Compound; Symmetry; System; Theory; Remark; Result
delafossite AgInO2; R-3m; +3% biaxial strain in the (0001) plane; vdW-DF-cx; -; "E_strain 14.54 meV per atom; average in-plane stress (σ_xx + σ_yy)/2 (tensile > 0) 4.918 GPa"
zinc-blende BP; -; -0.5% axial strain in the [110] direction; GGA-PBEsol; -; "E_strain 0.369 meV per atom; uniaxial stress (+ tensile, − compressive) -1.939 GPa"
Si2CSn; Fmm2; -1% axial strain in the [001] direction; GGA-PBE; -; "E_strain 0.855 meV per atom; uniaxial stress (+ tensile, − compressive) -1.413 GPa"
wurtzite ZnS; P63mc; +0.75% biaxial strain in the (0001) plane; DFT-LDA; -; "E_strain 0.951 meV per atom; average in-plane stress (σ_xx + σ_yy)/2 (tensile > 0) 1.258 GPa"
2H-SnS2; P-3m1; -0.75% axial strain in the [1-100] direction; PBEsol+D3; -; "E_strain 0.429 meV per atom; uniaxial stress (+ tensile, − compressive) -0.851 GPa"
ordered Ga0.5Al0.5N; P4/mmm; -2% axial strain in the [001] direction; optB88-vdW; -; "E_strain 3.141 meV per atom; uniaxial stress (+ tensile, − compressive) -5.617 GPa"
BN; Fmm2; (010) biaxial strain, ε = -0.5%; GFN1-xTB (tight binding); -; "E_strain 1.575 meV per atom; average in-plane stress (σ_xx + σ_yy)/2 (tensile > 0) -5.508 GPa"
rock-salt BaSe; -; (001) biaxial strain, ε = -2%; SCAN; -; "E_strain 10.67 meV per atom; average in-plane stress (σ_xx + σ_yy)/2 (tensile > 0) -2.288 GPa"
Ga; Cmce; -1% uniaxial strain along [100]; r²SCAN; doubtful; E_strain 0.427 meV per atom
rutile SnO2; -; (001) biaxial strain, ε = -1%; CHGNet 0.3.0 (machine-learned potential); -; "E_strain 1.750 meV per atom; average in-plane stress (σ_xx + σ_yy)/2 (tensile > 0) -2.258 GPa"
ZnO; F-43m; -3% biaxial strain in the (111) plane; Tersoff (force field); -; "E_strain 15.21 meV per atom; average in-plane stress (σ_xx + σ_yy)/2 (tensile > 0) -6.822 GPa"
AlB2N3; I-4m2; (001) biaxial strain, ε = -0.8%; revPBE; -; "E_strain 1.900 meV per atom; average in-plane stress (σ_xx + σ_yy)/2 (tensile > 0) -4.851 GPa"